DFT results

Calculations on Zn3SnSe4 (I4/mmm) with PET-OMat-S (machine-learned potential) yield an energy of formation of -0.39 eV/atom. With r2SCAN+D4, we obtain for Bi2BaO4 (R-3m) a volume of 20.4 Å³/atom. Calculations on Al3InN4 (Pm) ((001) in-plane biaxial strain of +3%) with HSE06@PBE yield a calculated smallest direct gap of 3.152 eV. With HSE, we obtain for TaHfTeSSe2 (Pm) (+2.4% (001) biaxial strain, out-of-plane dimension fixed) a density of states within about 0.4 eV of the Fermi level of 0.392 states/eV per atom. With HSE, we obtain for Ni3PtV2 (P4/mmm) a volume of 12.1 Å³/atom. Calculations on Pt4MgCa2Ge3 (P-4m2) ((110) in-plane biaxial strain of -3%) with DFT-LDA yield a density of states within about 0.2 eV of the Fermi level of 0.467 states/eV per atom. Calculations on Sn3VS7Se (P3m1) ((0001) in-plane biaxial strain of -3%) with PBEsol+DMFT yield a largest lasting moment of a d shell in the paramagnet of 1.095 μB, a largest instantaneous moment of a d shell of 1.969 μB and a mass enhancement of the quasiparticles of 2.007. Calculations on SnCdK2I6 (R3) ((0001) in-plane biaxial strain of +2%) with GLLB-SC yield a mean electron mass of 0.37 m_e. Calculations on SnGa5Ba5 (P-6m2) with r²SCAN yield an energy of formation of -0.61 eV/atom. With r²SCAN, we obtain for SnPb3S4 (Cmmm) an elastic Debye temperature of 242.6 K. Calculations on MnCoAl (I4mm) with PET-OMat-S (machine-learned potential) (remark: doubtful: it relaxed to a cell whose proportions differ from the given one's by over 8%; without LO-TO splitting) yield a top optical phonon of 342 cm-1. Calculations on Ag2MgF8 (I422) with DFT-LDA yield an energy of formation of -2.04 eV/atom. Calculations on C12H11Cl3CoN6 (P-1) (at p = 3 GPa) with r2SCAN+rVV10 yield a net moment of 0.09 μB/atom. Calculations on PbCo4Fe8Ge3 (P-43m) with HSE yield a calculated band gap of 0.00 eV. Calculations on AlGeS3 (P-31m) with rev-vdW-DF2 yield a lowest optical phonon at the zone centre (negative if imaginary) of 101.9 cm⁻¹. With r²SCAN, we obtain for AgBaAsO4 (P-42c) an onset of strong absorption (10 per μm) of 4.864 eV, a reflectance at 589 nm of 7.738 %, a refractive index at 589 nm of 1.771, an extinction coefficient at 589 nm of 0.000, a refractive index at 193 nm of 1.997 and an extinction coefficient at 193 nm of 0.494. Calculations on HgCd4Se2Te3 (R3m) with HSE yield a volume of 32.8 Å³/atom. With PBEsol+D3, we obtain for CuC2N3 (Cmcm) a mean electron mass of 0.33 m_e. With HSE, we obtain for AsInPbCl6 (P312) a calculated band gap of 2.90 eV. Calculations on CoMoSi (F-43m) with r²SCAN yield an energy relative to the Pnma structure of 255.3 meV/atom, a Poisson's ratio (Hill average) of 0.322, a longitudinal speed of sound in a polycrystal of 6.830 km/s, a transverse speed of sound in a polycrystal of 3.498 km/s and an elastic Debye temperature of 484.1 K. Calculations on C6H8Al2O4 (P-1) (-1% [001] uniaxial strain) with rMS-RPBEl yield a mean electron mass of 0.86 m_e. Calculations on Y2FeC (Immm) (-0.5% biaxial strain in the (001) plane) with SOGGA yield a density of states within about 0.2 eV of the Fermi level of 0.792 states/eV per atom, a mean Fermi velocity of 2.988 10⁵ m/s, a spin polarisation near the Fermi level of 6.09 %, a largest spin moment on one atom of 0.845 μB, an energy relative to the unstrained cell of 0.703 meV/atom and a mean in-plane stress, positive in tension of -1.120 GPa. With SevenNet-0+D3(BJ) (machine-learned potential), we obtain for VNO5 (P4/nmm) (remark: without LO-TO splitting) a top optical phonon of 1047 cm-1. Calculations on In2Zr5N3 (R-3m) with GGA-PBEsol yield a volume of 16.0 Å³/atom.